Within LDA, the (1 1 0) alpha′-CoFe surface (7.9 Å film) is found to have a net spin moment of 2.20 μB/atom.
Within GGA-PBEsol, the (11-20) TaCo2Cu surface (P3m1) (5.3 Å film) is found to have a net spin moment of 0.61 μB/atom.
Within LDA (VWN), the (10-10) CoCu surface (P-3m1) (8.6 Å film) is found to have a net spin moment of 0.79 μB/atom.
VSnS4 (P2/m) was studied in vdW-DF-cx, where its net spin moment equals 0.11 μB/atom.